1. Zn7S4Se3 [R3m], R3m order with 29% unlike pairs: GGA-PBE calculated smallest direct gap 1.301 eV
2. HfSSe [P3m1]: GW (G0W0 from PBEsol) calculated smallest direct gap 2.410 eV